| Formula | Space group | Functional | Net moment [μB per atom] |
|---|---|---|---|
| AuSBr$_{7}$ | Cm | r2SCAN+rVV10 | 0.00 |
| HgIF | P$\bar{6}$m2 | hybrid DFT (HSE06) | 0.00 |